formula; symmetry; method; real part of the relative permittivity at 633 nm; ε_2 at 633 nm
Nb3Mn; Immm; r²SCAN; -10; 28
Tm2Cu2In; P4/mbm; r²SCAN; -2.7; 15
Ca2Pd5In; I4/mmm; r²SCAN; -2.2; 20
Y3Mg4Pd4; Immm; r²SCAN; -12; 12
Zr3Ir2PdZnGa2; Amm2; r²SCAN; 9.2; 23
Er4Os7Ge6; Im-3m; r²SCAN; 3.1; 15
Sc3MgNi4; R-3m; r²SCAN; -2.9; 7.9
PdAu6; P4/mmm; r²SCAN; -5.8; 14
Pd2TiSi; Cmcm; r²SCAN; 0.95; 26
La2Rh3PdGa4; P-4m2; r²SCAN; 0.11; 17
La2Au6Al3; R-3c; r²SCAN; -2.8; 17
FeCo2GaN; P4/mmm; r²SCAN; 4.7; 18